First-principles data

| Compound | Symmetry | Functional | Energy of formation [eV/atom] |
|---|---|---|---|
| Cs2SnI4Cl2 | I4/mmm | PBE | -1.20 |